## isolated Cs⁰–Lu⁰ atom pair, state: lowest found, energy reference: free atoms
scalar-relativistic MP2 results
remark: not checked against measurements
interaction energy (1.2 Å apart): 135.0 eV
interaction energy (1.3 Å apart): 93.28 eV
interaction energy (1.4 Å apart): 64.52 eV
interaction energy (1.5 Å apart): 44.86 eV
interaction energy (1.6 Å apart): 31.76 eV
interaction energy (1.8 Å apart): 16.26 eV

## isolated B⁰–Br⁰ atom pair, state: lowest found, energy reference: free atoms
scalar-relativistic Hartree-Fock results
remark: not checked against measurements
interaction energy (0.9 Å apart): 60.59 eV
interaction energy (1 Å apart): 37.73 eV
interaction energy (1.1 Å apart): 22.46 eV
interaction energy (1.2 Å apart): 12.47 eV
interaction energy (1.3 Å apart): 6.078 eV
interaction energy (1.4 Å apart): 2.067 eV

## an isolated pair of neutral N and Ge atoms, lowest electronic state found, relative to the separate atoms
scalar-relativistic CCSD(T) results
remark: not checked against measurements
interaction energy (0.4 Å apart): 889.0 eV
interaction energy (0.45 Å apart): 626.9 eV
interaction energy (0.5 Å apart): 452.3 eV
interaction energy (0.6 Å apart): 250.9 eV
interaction energy (0.7 Å apart): 148.8 eV
interaction energy (0.8 Å apart): 90.91 eV

## isolated Be⁰–Ta⁰ atom pair, state: lowest found, energy reference: free atoms
scalar-relativistic ωB97M-V results
remark: not checked against measurements; lacks spin-orbit coupling, which matters here
interaction energy (2.2 Å apart): -0.405 eV

## an isolated pair of neutral Lu and Os atoms, lowest electronic state found, relative to the separate atoms
scalar-relativistic LDA results
remark: not checked against measurements; lacks spin-orbit coupling, which matters here
interaction energy (1.8 Å apart): -2.170 eV
interaction energy (2 Å apart): -4.886 eV

## an isolated pair of neutral C and Pd atoms, lowest electronic state found, relative to the separate atoms
scalar-relativistic MP2 results
remark: not checked against measurements
interaction energy (0.45 Å apart): 770.3 eV
interaction energy (0.5 Å apart): 575.0 eV
interaction energy (0.6 Å apart): 326.1 eV
interaction energy (0.7 Å apart): 179.5 eV
interaction energy (0.8 Å apart): 98.35 eV
interaction energy (0.9 Å apart): 53.77 eV

## isolated F⁰–Al⁰ atom pair, state: lowest found, energy reference: free atoms
scalar-relativistic ωB97M-V results
remark: not checked against measurements
interaction energy (1.4 Å apart): -5.548 eV

## isolated W⁰–Bi⁰ atom pair, state: lowest found, energy reference: free atoms
scalar-relativistic PBE0 results
remark: not checked against measurements; lacks spin-orbit coupling, which matters here
interaction energy (1.2 Å apart): 152.4 eV
interaction energy (1.3 Å apart): 101.5 eV
interaction energy (1.4 Å apart): 67.73 eV
interaction energy (1.5 Å apart): 45.37 eV
interaction energy (1.6 Å apart): 29.60 eV
interaction energy (1.8 Å apart): 11.33 eV

## isolated Ne⁰–Au⁰ atom pair, state: lowest found, energy reference: free atoms
scalar-relativistic PBE0 results
remark: not checked against measurements
interaction energy (1.2 Å apart): 37.72 eV
interaction energy (1.3 Å apart): 23.92 eV
interaction energy (1.4 Å apart): 15.25 eV
interaction energy (1.5 Å apart): 9.824 eV
interaction energy (1.6 Å apart): 6.423 eV
interaction energy (1.8 Å apart): 2.897 eV

## an isolated pair of neutral Ca and Zn atoms, lowest electronic state found, relative to the separate atoms
scalar-relativistic ωB97M-V results
remark: not checked against measurements
interaction energy (1.1 Å apart): 58.95 eV
interaction energy (1.2 Å apart): 39.84 eV
interaction energy (1.3 Å apart): 27.45 eV
interaction energy (1.4 Å apart): 19.42 eV
interaction energy (1.5 Å apart): 14.16 eV
interaction energy (1.6 Å apart): 10.63 eV

## isolated S⁰–Hf⁰ atom pair, state: lowest found, energy reference: free atoms
scalar-relativistic r2SCAN results
remark: not checked against measurements; lacks spin-orbit coupling, which matters here
interaction energy (0.9 Å apart): 195.7 eV
interaction energy (1 Å apart): 122.7 eV
interaction energy (1.1 Å apart): 77.36 eV
interaction energy (1.2 Å apart): 49.53 eV
interaction energy (1.3 Å apart): 31.45 eV
interaction energy (1.4 Å apart): 18.51 eV

## isolated Mn⁰–Se⁰ atom pair, state: lowest found, energy reference: free atoms
scalar-relativistic LDA results
remark: not checked against measurements
interaction energy (0.6 Å apart): 762.8 eV
interaction energy (0.7 Å apart): 456.4 eV
interaction energy (0.8 Å apart): 277.3 eV
interaction energy (0.9 Å apart): 168.4 eV
interaction energy (1 Å apart): 102.5 eV
interaction energy (1.1 Å apart): 63.19 eV